Computed values

[PET-OMat-S (machine-learned potential)] Mn4 Pd1 in I4/mmm, tetragonal (remark: not the ground state): lowest optical phonon at the zone centre (negative if imaginary) = 109.2 cm⁻¹